At the RPBE on rescaled rev-vdW-DF2 geometries level, one ruthenium atom incorporated on the silicon sublattice of ScSi at 0.4 Å below the scandium-terminated (010) face (c < a < b setting) (remark: the same calculation in rev-vdW-DF2 missed its lab check on pure metals; reference state: run without spin, though it may be magnetic) shows a segregation energy (from the like site 5.4 Å deep, negative if this site is favored) of -0.19 eV.

According to r2SCAN+rVV10, wurtzite GaN with Mg on 16.7% of the cation sites and Sn on 16.7% of the cation sites (stress-free, one quasi-random Ga32Mg8Sn8N48 cell, lowest unconstrained path found for polarization reversal in 48 formula units) has a volume per cation site (at the transition state) of 24.73 Å³, a c/a ratio (at the transition state) of 1.627 and a calculated band gap (at the transition state) of 1.1 eV.

At the r2SCAN meta-GGA level, Zr migration by the interstitial mechanism in theta-Al2O3 [C2/m] (path: the lowest for long-range travel along one line, charge +2) (remark: not checked against measurements) shows a migration barrier of 1.75 eV.

At the HSE06 hybrid DFT level, a N–Zn defect pair (N_O–Zn_Sn) in rutile tin dioxide [P42/mnm] (charge +2, spin 1/2, about C1 symmetry, nucleus: Sn with 6 O at 1.99 to 2.26 Å, 3.17 Å from the atom with the most spin) (remark: the isotropic part lacks core polarization) shows an isotropic ¹¹⁹Sn hyperfine coupling a of -171 MHz and an axial ¹¹⁹Sn hyperfine coupling b (A∥ = a + 2b) of -16.4 MHz.

According to ωB97M-V/SMD//B3LYP-D4 with no outer waters, the [Mn(C2H3N3)2(H2O)4]2+ cation in aqueous media (octahedral, sextet, ligand bound by 2 ring N, protonated at ring N ×2; ligand, in any protonation state: 1,2,4-triazole) has an intrinsic atomic orbital charge on Mn of 1.45 e, a mean intrinsic atomic orbital charge per 1,2,4-triazole ligand of 0.14 e, a mean intrinsic atomic orbital charge per water ligand of 0.07 e, an intrinsic atomic orbital charge on the most positive H of 0.434 e and a spin population on Mn of 4.80.

According to PBEsol ΔSCF on r2SCAN+rVV10 geometries, a Cl atom (bonded to Ga of the surface) of reacted Si2Cl6 (split into Cl5Si2 (on As) and Cl (on Ga)) on clean In0.5Ga0.5As(110) (surface coverage 0.69 nm⁻²) (remark: not checked against measurements; the alloy is an ordered stand-in; other products may be lower) has a core-level Cl 2p3/2 binding-energy shift (relative to Cl bonded to Si in gaseous Si2Cl6) of -3.60 eV.

At the RPBE//rev-vdW-DF2 level, H2 on C6H6-precovered Mo(321) (1.8 C6H6/nm²) (1.67 nm² of surface per periodic cell) (remark: the same calculation in rev-vdW-DF2 missed its lab check on clean surfaces; it may split as it lands) shows an adsorption energy (negative if bound) of -0.04 eV.

According to PBEsol on HSE06 geometries, a Ga–Mg defect pair (Ga_Si–Mg_Si) in quartz (silica) [P3221] (charge 0, spin 1/2, about C1 symmetry, nucleus: Si with 4 O at 1.58 to 1.72 Å, 2.42 Å from the atom with the most spin) (remark: the isotropic part lacks core polarization) has an isotropic ²⁹Si hyperfine coupling a of 12.9 MHz and an axial ²⁹Si hyperfine coupling b (A∥ = a + 2b) of -0.62 MHz.

According to r2SCAN+rVV10, the etch step (*N)(*O)2Si(NH2) + HF(g) + HF(g) → (*N)(*O)SiF(NH2) + *OH + HF(g) (HF breaking the Si-O back bond, with a second HF as the proton's relay) on Si2N2O (amorphous, surface groups per nm²: 1.7 NH2, 3.4 OH, 3.4 NH) (Si site, starting coordination 2 O (1.63, 1.64 Å) + 2 N (1.71, 1.72 Å), rupture of the 1.63 Å bond, lateral cell area 1.18 nm²) (remark: its edge-sharing tetrahedra may be unusually reactive; one patch of a glass that a learned potential made; one site of one small amorphous model; the surface is metastable, as it has a lower form) has a length of the new Si-F bond in the product of 1.60 Å and a length of the new O-H bond in the product of 0.97 Å.

At the HISS level, an O vacancy near the interface of amorphous ZrO2 on amorphous SiO2 (4.0 Å into the amorphous ZrO2 from interface 2, at a site bonded to 3 Zr) (remark: one site in one model; the same calculation in HSE06 missed its lab check) shows an effective correlation energy U (charge 0) of 1.33 eV.

According to RPBE on rescaled r2SCAN geometries, an unsupported (0001) film with a thickness of 0.45 nm, made of Re (rhenium) [P63/mmc] (conduction along [11-20] at 300 K, 2 atomic planes thick) (remark: not checked against measurements) has a ballistic conductance per width (Fermi level shifted by -0.2 eV) of 7.13 G₀/nm, a ballistic conductance per width (Fermi level shifted by -0.1 eV) of 7.08 G₀/nm, a ballistic conductance per width (Fermi level shifted by +0.1 eV) of 8.68 G₀/nm and a ballistic conductance per width (Fermi level shifted by +0.2 eV) of 7.90 G₀/nm.

According to RPBE on rescaled r2SCAN geometries, a free-standing 1.17 nm diameter [100] nanowire of OsAl [Pm-3m] (24 atoms per repeat, as Al12Os12) (remark: functionals differ widely on its moments) has a largest atomic magnetic moment of 0.22 μB, a lowest atomic magnetic moment (negative if opposed to the largest) of -0.21 μB and a net sum of the atomic magnetic moments (per 24-atom cell) of 0.24 μB.

At the r2SCAN meta-GGA level, an ordered alloy with Rh on 1 of 16 Ru sites in Ru [P63/mmc] (neutral Ru15Rh cell of symmetry P-6m2, in tension along [0001], other stresses relaxed) shows a volume change (at 1% tensile strain) of 0.5 %, a volume change (at 2.5% tensile strain) of 1.4 %, a volume change (at 5% tensile strain) of 3.0 %, a volume change (at 7.5% tensile strain) of 4.7 %, a volume change (at 8.8% tensile strain) of 5.5 % and a volume change (at 10% tensile strain) of 6.2 %.

According to r2SCAN+rVV10, wurtzite Al0.75Sc0.25N with Si on 6.25% of the cation sites and compensating vacancies on 2.08% of the cation sites ((0001) film at -3% biaxial strain, one quasi-random Al32Sc12Si3N48 cell, lowest unconstrained path found for polarization reversal in 48 formula units) (remark: not checked against measurements) has a switching barrier of 66.8 meV per formula unit.

At the r2SCAN+rVV10 level, the band of the antisymmetric Si-Cl stretch of Cl bonded to Si (3 modes per cell) at the reacting site before the step O-Si(SiCl3)Cl2* + H2O → O-Si(SiCl3)Cl(OH)* + HCl (earlier: Si2Cl6 binds at O-H and loses Cl as HCl; SiCl3 = trichlorosilyl) on amorphous InGaZnO4 surface model (OH coverage = 6.9 nm⁻²) (cell covering 1.2 square nanometres) (remark: not checked against measurements; one small patch, and a learned potential made the glass) shows an infrared intensity (per cell, field normal to the surface) of 56 km/mol.

At the PW6B95-D3(BJ)//ωB97X-D3(BJ) level, the reactant complex of the gas-phase abstraction Nb((CH3)3CN)(N(CH3)2)3 + OH → Nb(CH3C(CH2)(CH3)N)(N(CH3)2)3 + H2O (S = 1/2) (remark: not checked against measurements) shows an enthalpy at 298 K relative to the separated reactants of -205.3 kJ/mol.

At the harmonic transition-state theory on optB88-vdW//rev-vdW-DF2 level, the reaction CH3CH(CH3)CH3* → CH3CH(CH2)CH3* + H* on Al-terminated γ-TiAl(110) precovered with 4.4 Al(CH3) per nm² (1.37 nm² of surface per periodic cell) (remark: the same calculation in rev-vdW-DF2 missed its lab check on clean surfaces' barriers) shows a log10 of the forward rate constant in s⁻¹ (200 °C) of -5.6, a log10 of the forward rate constant in s⁻¹ (300 °C) of -2.5, a log10 of the forward rate constant in s⁻¹ (400 °C) of -0.4, a log10 of the backward rate constant in s⁻¹ (300 °C, per site at unit coverages) of 5.2 and a log10 of the reaction probability per collision from the gas (300 °C, if the layer doesn't block it) of -14.2.

At the r2SCAN meta-GGA level, interstitial H in amorphous In-Si oxide (In:Si = 14:1) (mean over sites) (remark: a learned potential made the glass; not checked against measurements; the RPA puts such levels lower in energy) shows a transition level below conduction band (+1/-1, counting only the hydride at -1) of -1.54 eV.

At the r2SCAN on r2SCAN+rVV10 geometries level, the reaction Si-C + H2S → Si-SH + H-C of one molecule with one Si-C bond in hydrogen-free a-SiOC containing 9 at.% carbon (Si42C10O64 cell) (one representative site: d(Si–C) = 1.89 Å, attacked Si neighbors 2 O + 2 C, leaving C neighbors 4 Si, ∠Si–C–Si = 82°, 112°, 120° from this bond) (remark: the same calculation in r2SCAN+rVV10 missed its lab check on reaction energies; the glass is a bond-switching model) shows a reaction energy (from the free gas and the empty glass, negative if favourable) of 1.82 eV.

According to rev-vdW-DF2, the reaction Hf(CH3O)(MeCp)2(NH)* → Hf(CH3O)(MeCp)2N* + H* on Hf/N-terminated HfN(100) has a N-H distance in the transition state (breaking bond) of 1.51 Å, a magnitude of the transition state's imaginary frequency (rigid slab) of 1363 cm-1, a net Bader charge on the adsorbate in the transition state of -1.26 e and a zero-point correction to the forward barrier of -0.08 eV.

According to DD-PBE0 on HSE06 geometries, a Ga–vacancy defect pair (Ga_Zr–V_O) in monoclinic zirconia (charge -2, spin 1/2, on the O site with 3 Zr at a mean 2.09 Å, about C1 symmetry, nucleus: O with 4 Zr at 2.15 to 2.27 Å, 3.98 Å from the atom with the most spin) has an isotropic ¹⁷O hyperfine coupling a of -1.84 MHz, an axial ¹⁷O hyperfine coupling b (A∥ = a + 2b) of -2.57 MHz, a quadrupole coupling eQVzz/h of ¹⁷O of -0.60 MHz and a net spin on the atom (in its Voronoi cell) of 0.032 electrons.

At the HSE06 hybrid DFT level, an O monovacancy near the interface of ZnO(11-20) capped with amorphous Al2O3 (0.5 Å into the ZnO from interface 1, at a site bonded to 1 Al + 3 Zn, Fermi level at the VBM of ZnO, against O2 molecules) (remark: one site in one model; not checked against measurements) shows a formation energy (charge +2) of 0.41 eV, a formation energy (charge +1) of 2.73 eV and a formation energy (charge 0) of 4.66 eV.

According to PBEsol (partly with r2SCAN force constants) + T-matrix, a Li atom occupying an Al lattice site (Li_Al) in zinc-blende aluminum arsenide [F-43m] (defect charge of -2) (remark: not checked against measurements; the defect's scattering is probably a little low; a charged defect's resonance can depend on the cell's size; the change in the bonds probably reaches beyond the atoms calculated) has a lowest resonant phonon-scattering frequency (sharp or broad, from the scattering phase shifts) of 4.4 THz.

According to r2SCAN meta-GGA, a primary Si recoil in Si3N4 (silicon nitride) (structure: β-Si3N4, coordination: 4 N, cell: 182 atoms, temperature: 0 K, knock-on direction: approx. 3° off [0001], angle from direction to a bonded neighbor: 31°, impact parameter: 0.1 Å to Si 2.9 Å ahead, recoil energy: 106 eV, one trajectory) (remark: not checked against measurements) has a potential energy over the perfect crystal's (at the trajectory's highest frame) of 76.23 eV.

According to RPBE//rev-vdW-DF2, HCO on the (100) surface of iridium (remark: the same calculation in rev-vdW-DF2 missed its lab check) has a formation energy (against CH4(g), H2O(g) and H2(g)) of 1.52 eV.

According to optB88-vdW//rev-vdW-DF2, the reaction CH3CCH* → CH2CCH* + H* on Al/Cu-terminated θ-CuAl2(101) (remark: the same calculation in rev-vdW-DF2 missed its lab check) has an activation barrier from the adsorbed reactant of 1.55 eV and an energy of the transition state relative to the gas-phase reactant of -0.41 eV.

At the r2SCAN+rVV10//rev-vdW-DF2 level, N2H4* → NH2NH* + H* on Rh(111) precovered with 11.9 F/nm² (1.01 nm² of surface per periodic cell) (remark: the same calculation in rev-vdW-DF2 missed its lab check on clean surfaces' barriers; a lower path, on which other bonds change too, may exist; any barrier to entering the layer is left out; the slab's lower magnetic state isn't used) shows an energy of the transition state relative to the gas-phase reactant of -1.05 eV.

At the harmonic transition-state theory on RPBE//rev-vdW-DF2 level, the reaction SiH3N(CH3)2* → N(CH3)2* + SiH3* on Ni/Si-terminated NiSi(111) precovered with 1.9 dmap per nm² (1.54 nm² cell, dmap: 1-dimethylamino-2-propoxide) (remark: an adsorbed state may be short-lived; the layer has a lower arrangement that the search missed; may be too fast, as any rise to the separated fragments isn't counted) shows a log10 of the forward rate constant in s⁻¹ (200 °C) of 7.0, a log10 of the forward rate constant in s⁻¹ (300 °C) of 8.0 and a log10 of the forward rate constant in s⁻¹ (400 °C) of 8.8.

According to HSE06 on r2SCAN geometries, the recoil ejection of GeHCl2 from the surface of HCl-modified Ge(100) (6.3 HCl nm⁻² added to the bare p(2×2) buckled-dimer surface) (GeHCl2 group with 1 Ge–Ge back-bond and its Ge at 1.80 Å below the outermost atom, launched as a whole along the outward normal, 1.28 nm² surface cell, T = 0 K) (remark: the same calculation in r2SCAN missed its lab check on differences between elements' cohesive energies) has a frozen-atom removal energy (to take neutral GeHCl2 far away with every atom frozen) of 2.21 eV.

At the ωB97M-V/SMD//B3LYP-D4 level, the aqueous cleavage of the Si-As bond of SiH2(OH)-AsH2 (a cluster model of arsenic-doped silicon) by HF with H3O⁺ (3 further explicit waters, etchant at 1 mol/L, its parts already together, associative path) (remark: this method missed its lab check) shows an electronic energy of the third intermediate relative to the separated reactants (adduct) of -30.0 kJ/mol, an electronic energy of the fourth transition state relative to the separated reactants (Si-As breaks) of -30.5 kJ/mol and an electronic energy of the product complex relative to the separated reactants of -119.7 kJ/mol.

At the HSE06 ΔSCF on r2SCAN+rVV10 geometries level, an N atom (in C6H18HfN3; bonded to 2 C and Hf, and to Zn of the surface; one of 2 alike) of the adsorbed product of the step O-H* + Hf(NMe2)4 → O-Hf(NMe2)3* + HNMe2 on hydroxylated w-ZnO(0001) with a bridging OH coverage of 5.6 nm⁻² (surface coverage 0.92 nm⁻²) (remark: not checked against measurements; the slab has an unscreened polarization field; the product may have lower forms) shows a core-level N 1s binding-energy shift (relative to N bonded to 2 C and Hf in gaseous Hf(NMe2)4) of -1.83 eV.

According to HSE06 hybrid DFT, interstitial Ta (Ta_i) in 2H-tungsten diselenide (remark: a lower state may be missing; spin-orbit coupling matters here, and is left out; less sure for a partly filled d or f shell; a charge may not be stable; this method missed its lab check) has a transition level below conduction band (0/-2) of 0.15 eV.